| Crystal | Case | Method | Remark | Result |
|---|---|---|---|---|
| hydroxylated rutile SnO2(110) with 4.7 terminal and 4.7 bridging OH per nm² | Zn atom (in C2H5Zn; bonded to C, and to 2 O of the surface) of the adsorbed product of the step O-H* + ZnEt2 → O-ZnEt* + C2H6, coverage 0.78 per nm² | r2SCAN ΔSCF on r2SCAN+rVV10 geometries | not checked against measurements; the product may have lower forms | core-level Zn 2p3/2 binding-energy shift (relative to Zn bonded to 2 C in gaseous ZnEt2) -1.19 eV; initial-state part of the Zn 2p3/2 shift (relative to Zn bonded to 2 C in gaseous ZnEt2) -0.27 eV; final-state (screening) part of the Zn 2p3/2 shift (relative to Zn bonded to 2 C in gaseous ZnEt2) -0.92 eV |
| hydroxylated wurtzite ZnO(0001), with 5.6 bridging OH per nm² | surface Zn atom (bonded to 3 O, and to N of the adsorbate; 1.2 Å below the adsorbate-free surface's top heavy atom) beside the adsorbed product of the step O-Ga(NMe2)2* + H2O → O-Ga(NMe2)(OH)* + HNMe2 (earlier: Ga(NMe2)3 monomer binds at O-H and loses NMe2 as HNMe2), coverage 0.92 per nm² | HSE06 ΔSCF on r2SCAN+rVV10 geometries | its lab check passed, but had no case like this; the slab has an unscreened polarization field; the slab's own field lowers the top's lines by roughly 0.2 eV against the substrate's; the product may have lower forms | core-level Zn 2p3/2 binding-energy shift (relative to the substrate's own line) 0.28 eV |